{"formula": "the transition state of the gas-phase ligand exchange Pt(CH2CHCH2)2 + SiH2Cl2 → Pt(CH2CHCH2)Cl + SiH2ClCH2CHCH2", "case": "singlet path, step 2 of 2", "xc": "ωB97X-D3(BJ)", "absolute frequency of the imaginary mode [cm⁻¹]": 137, "d(Pt–Si) of the additional bond between the reactants [angstrom]": 2.35, "order of the additional platinum-silicon bond between the two reacting species from Mayer analysis": 0.63, "total Hirshfeld charge of the reactant 1 fragment [e]": 0.40}
{"formula": "HfCl4 + N2H4 → Hf(NH2NH)Cl3 + HCl protolysis transition state in the gas phase", "case": "singlet pathway", "xc": "ωB97X-D3(BJ)", "absolute frequency of the imaginary mode [cm⁻¹]": 46, "total Hirshfeld charge of the reactant 1 fragment [e]": -0.15}
{"formula": "the transition state of the gas-phase protolysis TiBr4 + CH3CH(CH3)OH → Ti(CH3CH(CH3)O)Br3 + HBr", "case": "singlet path", "xc": "ωB97X-D3(BJ)", "absolute frequency of the imaginary mode [cm⁻¹]": 840, "total Hirshfeld charge of the reactant 1 fragment [e]": -0.12}
{"formula": "transition state of the gas-phase reaction Hf(CH3)2Cp2 + Si(NH2)4 → Hf(CH3)(NH2)Cp2 + Si(CH3)(NH2)3", "case": "singlet path; second reactant: a molecular model of an amino group; surface modeled: silicon nitride", "xc": "ωB97X-D3(BJ)", "remark": "another of the model's groups binds in the highest saddle, which may lie too low", "absolute frequency of the imaginary mode [cm⁻¹]": 194, "d(Hf–N) of the additional bond between the reactants [angstrom]": 2.66, "order of the additional hafnium-nitrogen bond between the two reacting species from Mayer analysis": 0.30, "d(Hf–Si) of the additional bond between the reactants [angstrom]": 3.05, "order of the additional hafnium-silicon bond between the two reacting species from Mayer analysis": 0.15, "total Hirshfeld charge of the reactant 1 fragment [e]": -0.17}